Simulation summary

HSE06 predicts that MnPt4CoNi3 (Imm2, #44) (remark: doubtful: it includes the strain energy of another functional's geometry) has an energy of mixing from MnPt4Ni4 and MnPt4Co4 in the I4/mmm structure of -18.55 meV/atom.